InGaZnO$_4$ glass, reaction Ga-O + HCl → Ga-Cl + H-O of one molecule with one Ga-O bond, a single Ga–O bond of 1.87 Å picked for a low-lying TS, where the attacked Ga has 5 O neighbours and the leaving O has 2 Ga and 1 Zn, inclined at 115° and 123° to the bond, in the reacted structure / r2SCAN+rVV10 (remark: a learned potential made the glass; other bonds change too; the molecule falls apart with no barrier; the attacked bond doesn't fully break) / Bader charge of the attacked Ga: 1.95 e / Bader charge of the leaving O: -1.32 e / Bader charge of the molecule's Cl: -0.67 e / Bader charge of the transferred H: 0.64 e